Computed values

Task: estimate the rVV10 result for PbMgSe2 (P4mm, no. 99) (2 GPa).
Answer: lattice constant a 5.180 Å, lattice constant c 3.968 Å, density 6.074 g/cm³, mean distance to the nearest neighbour 2.723 Å and mean distance from the Mg site to its 4 nearest neighbours 2.596 Å